formula  space group  case  observed  theory  result
SiTe2 (silicon ditelluride)  Pa-3  uniaxial ε_[111] = +1.6%, ε⊥ = 0  -  hybrid DFT (HSE06)  theoretical Eg 0.00 eV
Ni3In4Sn  P4mm  +0.75% [110] uniaxial strain  -  DFT-PBEsol  volume 17.8 Å^3/atom
orthorhombic-I ZrO2  Pbca  +1.6% biaxial strain in the (001) plane  unstrained ZrO2 (phase not stated): refractive index = 2.13  G0W0+BSE  589 nm refractive index with excitonic contributions included 2.281
MgGa2Se3Te  C2  -  -  hybrid DFT (HSE06)  theoretical Eg 2.32 eV